Simulation summary

Si(100)-(2×1) surface with every surface dimer terminated by one Cl per atom, etch step (*Si)2(*SiCl)Si• + C2F6(g) → (*Si)2(*SiCl)SiF + CF3(CF2)(g) (the dangling bond taking F from C2F6), surface unit cell of 1.18 nm²
functional: rev-vdW-DF2//r2SCAN+rVV10
remark: r2SCAN+rVV10 missed its lab check on barriers; semilocal DFT tends to lower or remove radicals' barriers
forward activation barrier starting from the adsorbed reactant: 0.81 eV
energy of the transition state relative to the isolated reactants: 0.62 eV
reverse barrier from the adsorbed products: 1.19 eV
effective barrier including desorption, defined as the largest rise from any state to a later state: 0.81 eV

CH2NH(ads) on IrAl(110) with Al/Ir termination
functional: detailed balance with unit sticking on rev-vdW-DF2
remark: this method missed its lab check on binding energies
lg(k_des/s⁻¹) at T = 200 °C: 1.2
lg(k_des/s⁻¹) at T = 300 °C: 4.1
lg(k_des/s⁻¹) at T = 400 °C: 6.1